We ran r2SCAN+rVV10 on Zr4FePd (space group P4/mmm) and found that its DOS near EF (about ±0.2 eV) is 0.953 states/eV per atom, its spin polarisation near the Fermi level is -26.62 % and its largest local magnetic moment (spin contribution) is 1.828 Bohr magnetons.

When tetragonal HfAuAg (space group I4mm) is calculated with LAK, the DOS near EF (about ±0.2 eV) is 0.556 states/eV per atom and the mean Fermi speed is 2.502 10⁵ m/s.

When BeCu2SnTe4 (space group I-42m) is calculated with mBEEF, the DOS near EF (about ±0.2 eV) is 0.090 states/eV per atom.

We ran rSCAN on cubic PdCuSc2 (space group Fm-3m) (using the PdCuAl2 cell parameters) and found that its DOS near EF (about ±0.2 eV) is 0.601 states/eV per atom and its mean Fermi speed is 5.532 10⁵ m/s.